Computed values

Task: estimate the r²SCAN result for the (10-1) face of Cd3GeO5 (P2_1, no. 4).
Answer: valence band maximum below the vacuum level 6.13 eV